Within rev-vdW-DF2, the band of the symmetric C-H stretch of CH3 bonded to C (one mode per cell) at the reacting site after the step ZnEt2 → ZnEt* + Et* on Mo(110) with no preadsorbed species (1.1 nm² cell) (remark: not checked against measurements; the product may have lower forms) is found to have a surface-normal component of the infrared intensity per cell of 3.8 km/mol.

diamond(100)-(2×1), with one H on each dimer atom, after replacing 15.8 H per nm² by F (1.01 nm² cell) was studied in r2SCAN+rVV10 (remark: this method missed its lab check on level shifts), where its ΔE_vac vs. the unmodified surface (referenced to the potential deep in the slab) equals 4.16 eV.

Within r2SCAN+rVV10, the band of the rock of GeH2 bonded to two Ge (mixed with the rock of GeH3 bonded to Ge; one mode per cell) at the reacting site after the step Ge2H6(g) → Ge2H5* + H* (at the two atoms of one dimer (bare Ge and bare Ge)) on otherwise hydrogen-saturated 2×1 silicon (001) surface (2.4 nm² cell) (remark: the product may have lower forms) is found to have a relative contribution of the named vibration to the band of 76 %.

An ordered monolayer of the amine C10H6F17N (R-NH2 → RNH2*, R = 1H,1H,2H,2H-perfluorodecyl) on rutile TiO2, clean (110) surface (2.09 molecules per nm², 2 per cell) was studied in r2SCAN+rVV10 on rev-vdW-DF2 geometries (remark: this kind of calculation missed its lab check; sensitive to the slab's thickness; such changes were mostly too negative), where its Φ_coated − Φ_uncoated (step in E_vac at zero band bending) equals -0.76 eV.

transition state 4 for F⁻-mediated Si-N bond scission in Si(OH)3-N(CH3)SiH3, a cluster model of SiCN, in aqueous solution (3 further explicit waters, etchant at 1 mol/L, associative path; at this point: Si-N breaks) was studied in ωB97M-V/SMD//B3LYP-D4, where its Si–N(leaving group) Wiberg bond index equals 0.20, its IAO charge on the central Si atom equals 1.88 e and its IAO charge on the leaving N equals -0.81 e.

Within BEEF-vdW on rescaled rev-vdW-DF2 geometries, inward diffusion of O at the Si-terminated NbSi2(10-12) surface (the most weakly bound atom of an adsorbed layer of 4.9 O atoms/nm² (5 per cell), with the others left on the surface, from its most stable site up to 2.15 Å deep to that 2.15 to 4.3 Å deep) (remark: not checked against measurements; not the effective barrier, as the route passes a lower minimum that would trap the atom) is found to have a saddle-point energy relative to the initial site, ZPE not included of 2.36 eV.

the 3C polytype of SiC (F-43m) with cadmium substituting for 6.25% of the silicon at a dopant density of 3.0×10²¹ cm⁻³ (periodic array of neutral dopants, at the undoped r2SCAN lattice, no spin-orbit coupling) was studied in HSE06 on r2SCAN geometries (remark: not checked against measurements; its carriers are neither clearly free nor bound), where its CBM energy of the doped crystal relative to the pristine CBM, after alignment at the host cores equals 0.355 eV, its retained spectral weight at the conduction band minimum (CBM) equals 86 % and its Cd contribution to the conduction band minimum equals 7.1 %.

Within ωB97M-V without VV10//ωB97X-D3(BJ), gaseous AsMe2(SiMe3) (name: dimethyl(trimethylsilyl)arsine) (remark: not checked against measurements) is found to have a mean electronic polarisability at zero frequency of 18.6 Å3.

a bilayer of BiTeBr (Br-Bi-Te from the bottom) on BiTeBr (Te-Bi-Br from the bottom) sliding from AbC AcB to AbC BaC stacking (sites lettered from the bottom, anions in capitals) was studied in DFT-LDA (remark: the same calculation in r2SCAN+rVV10 missed its lab check), where its domain wall width w_shear (FK model) equals 2.86 nm.

Zr on In's site next to interstitial F in bixbyite In2O3 (space group Ia-3) (charge +1, spin 1/2, on the In site with 6 O at a mean 2.19 Å, about C1 symmetry, nucleus: Zr with 6 O at 2.08 to 2.19 Å and 1 F at 2.09 Å, part of the defect, 2.14 Å from the atom with the most spin) was studied in hybrid DFT (HSE06) (remark: a lower, rearranged state exists; the isotropic part is numerically unsure by about 3 MHz; the isotropic part lacks core polarization), where its isotropic ⁹¹Zr HFCC equals 8.95 MHz.

A Ga vacancy with added H (charge -2; 3.0 Å into the amorphous InGaZnO4 from the interface; nearest its centre are H at 0.7 Å, O at 1.4 Å and O at 1.5 Å) in a stack of amorphous SiO2 on amorphous InGaZnO4 was studied in PBEsol on HSE06 geometries (remark: atoms' shifts narrowly missed their lab check; one small model of the interface; includes a wider rearrangement of the stack), where its initial-state ΔBE(O 1s) due to the defect (single atom, higher ΔBE of 2 site types 3.2 Å from defect center) equals 0.58 eV, its defect-induced initial-state O 1s core-level shift for one atom 3.4 Å from the defect center equals -0.59 eV, its defect-induced initial-state O 1s core-level shift for one atom 3.5 Å from the defect center equals -0.34 eV, its defect-induced initial-state Ga 2p core-level shift for one atom 3.5 Å from the defect center equals -0.55 eV, its defect-induced initial-state O 1s core-level shift for one atom 3.6 Å from the defect center equals -0.99 eV and its defect-induced initial-state Ga 2p core-level shift for one atom 3.8 Å from the defect center equals -0.48 eV.

An ordered monolayer of the amine C8H19N (R-NH2 → RNH2*, R = octyl) on bare Ta(110) (4.35 molecules per nm², 1 per cell) was studied in optB88-vdW on rev-vdW-DF2 geometries (remark: not checked against measurements), where its grafting energy per molecule from the vapour onto the ungrafted surface (favourable when negative) equals -1.82 eV.

The calcium-aluminum pair (Ca_Y–Al_Y) in bixbyite O3Y2 (charge 0, spin 1/2, on the Y site with 6 O at a mean 2.28 Å and the Y site with 6 O at a mean 2.28 Å, about C1 symmetry, nucleus: O with 1 Al at 1.88 Å and 3 Y at 2.40 to 2.59 Å, 2.72 Å from the atom with the most spin) was studied in hybrid DFT (HSE06) (remark: a lower, rearranged state exists), where its PAW-sphere p spin population of the atom equals 0.086 electrons.

An ordered monolayer of the alcohol C8H18O (R-OH → RO* + H*, R = octyl, H* on a surface anion) on adsorbate-free AlN(10-10) (4.32 molecules per nm², 2 per cell) was studied in rev-vdW-DF2 (remark: not checked against measurements), where its grafting energy per molecule from the vapour onto the ungrafted surface (favourable when negative) equals -3.71 eV and its SAM formation energy per area vs the unfunctionalized surface and gas-phase precursor (favorable when negative) equals -16.0 eV/nm².

A C atom (in C6H16HfN2; bonded to 2 H, N and C; one of 2 alike) of the adsorbed product of the step O-H* + O-Hf(NEtMe)3* → (O)2Hf(NEtMe)2* + HNEtMe (earlier: Hf(NEtMe)4 binds at O-H and loses NEtMe as HNEtMe) on hydroxylated (001) face of monoclinic-phase ZrO2 bearing 7.5 bridging OH groups per square nanometer (coverage 0.93 per nm²) was studied in r2SCAN+rVV10 (remark: the product may have lower forms), where its C-H bond length (min) equals 1.09 Å, its maximum C–H bond length equals 1.10 Å, its r(C-N) equals 1.48 Å, its r(C-C) equals 1.53 Å and its vertical distance above the highest heavy atom of the adsorbate-free surface equals 2.4 Å.

Within HSE06 on r2SCAN geometries, sulfur on the carbon sublattice at the C-core 30° Shockley partial dislocation in CSi (space group F-43m) (Burgers vector 1/6⟨112⟩, line along ⟨110⟩, glide plane (111), core structure: glide set, with its core atoms paired along the line, one defect per 12.3 Å of line) (remark: the same calculation in r2SCAN missed its lab check in Si) is found to have an Eb to the dislocation (Eb > 0 attractive), EF at midgap, q_core = +1, q_bulk = +2 of 1.00 eV and an Eb to the dislocation (q = +2, Eb > 0 attractive) of 0.79 eV.